First-principles data

CaK2Cl4 (C2/m, monoclinic)
functional: r2SCAN
smallest first-neighbour distance of potassium: 3.184 Å
first-shell K bond distance (max.): 3.617 Å